DFT results

Task: estimate the OFR2 result for tetragonal TiPt5P (space group P4/mmm) (+2% biaxial strain parallel to (001)).
Answer: density of states within about 0.2 eV of the Fermi energy 0.647 states/eV per atom, total energy per atom referenced to zero strain 11.28 meV/atom and average in-plane stress (tensile positive) 5.642 GPa

Q: What does r2SCAN give for ZrNH (space group F-43m)?
A: The a is 5.008 angstrom, the mass per unit volume is 5.618 g/cm^3 and the ⟨dNN⟩ is 2.169 angstrom.